First-principles data

Crystal; Space group; Case; Functional; Remark; Result
corundum (Al₂O₃); -; substitutional zinc impurity at the aluminum site complexed with a substitutional gallium impurity at the aluminum site; DFT (r2SCAN); -; "ε(0/+) − Ev 0.25 eV; ε(−/0) − Ev 0.77 eV"
Na₂SiO₂(OH)₂·4H₂O; P1̄, No. 2; substitutional aluminum impurity at the silicon site; r2SCAN+rVV10 with HSE06 band edges; further charges may be stable; "ε(−/0) − Ev 2.41 eV; Ec − ε(−/0) 4.00 eV"
palmierite-type Sr₃P₂O₈; -; substitutional carbon impurity at the oxygen site, 6c lattice site at (0, 0, 0.33) in reduced coordinates; DD-RSH-CAM; further charges may be stable; "ε(2−/−) − Ev 6.36 eV; Ec − ε(2−/−) 3.21 eV"
BaTeS₃; Pnma, No. 62; substitutional antimony impurity at the tellurium site; r2SCAN+rVV10 with HSE06 band edges; -; "ε(−/0) − Ev 1.00 eV; Ec − ε(−/0) 1.68 eV"
ordered In₀.₅Al₀.₅Sb; R3m, No. 160; substitutional silicon impurity at the aluminum site; hybrid DFT (HSE06); -; "ε(0/+) − Ev 1.12 eV; Ec − ε(0/+) 0.04 eV"
strontium gold oxide (SrAu₂O₄); I4₁/a, No. 88; substitutional lithium impurity at the strontium site; hybrid DFT (HSE06); further charges may be stable; "ε(−/0) − Ev 0.66 eV; Ec − ε(−/0) 2.60 eV"
inverse spinel Ga₂MgO₄; Imma, No. 74; substitutional silicon impurity at the gallium site, crystallographic site 4e, x/a = 0, y/b = 0.25, z/c = 0.63; DD-RSH-CAM; -; "ε(0/+) − Ev 6.09 eV; Ec − ε(0/+) 0.04 eV"
ZnTe; F-43m; Cl on Te's site next to a vacancy of Zn; hybrid DFT (HSE06); -; "ε(0/+) − Ev 0.07 eV; Ec − ε(0/+) 2.17 eV; ε(−/0) − Ev 0.20 eV; Ec − ε(−/0) 2.03 eV"
chalcopyrite-ordered GaSb₀.₅As₀.₅; -; missing gallium atom; r2SCAN+rVV10 with HSE06 band edges; -; "ε(3−/2−) − Ev 0.61 eV; Ec − ε(3−/2−) 0.46 eV"
delafossite CuScO2; R-3m; Sc vacancy; r2SCAN with HSE06 band edges; further charges may be stable; "ε(3−/2−) − Ev 0.90 eV; Ec − ε(3−/2−) 2.70 eV"
cesium holmium cadmium telluride (CsHoCdTe₃); Cmcm, No. 63; substitutional fluorine impurity at the tellurium site, 8f site at (0, 0.38, 0.54); r2SCAN+rVV10 with HSE06 band edges; "further charges may be stable; 4f levels left out"; "ε(−/+) − Ev 1.25 eV; Ec − ε(−/+) 0.94 eV"
BiZn2VO6; P-1; Al on Zn's site, site 2i at 0.28 0.91 0.59; r2SCAN with HSE06 band edges; further charges may be stable; "ε(0/+) − Ev 3.14 eV; Ec − ε(0/+) 0.91 eV"